Calculated properties

Calculations on cesium strontium tin chloride (Cs2SrSnCl6) [#225] with PET-MAD-S 1.6 (machine-learned potential) yield a V/N of 35.6 Å³/atom.
With GGA-PBEsol, we obtain for YInSiGeO7 [#1] a V/N of 12.9 Å³/atom.